DFT results

Sr3Co2O5Br2 (No. 64) was studied in HSE06+D3, where its net magnetization equals 0.00 Bohr magnetons per atom.